Computed values

Task: estimate the r2SCAN on r2SCAN+rVV10 geometries result for a C atom (bonded to 3 H, and to Rh of the surface) of intact adsorbed AlMe2Cl on Rh(111) (clean surface) (coverage 1.01 per nm²) (remark: partly dissociated, with a bond stretched by over 18%; at best metastable, as a reacted form is lower).
Answer: ground-state Bader charge of C -0.34 e, q_Bader(C) with the core hole (hole charge included) -1.19 e and number of electrons gained by the adsorbate on core-hole formation from Bader analysis, which overestimates the charge transfer 0.69